Computed values

crystal	symmetry	method	bulk modulus [GPa]
ZnGa2S2Te2	P1	DFT (PBEsol)	41
BaPdBiSb	#63	PET-OMat-S (machine-learned potential)	49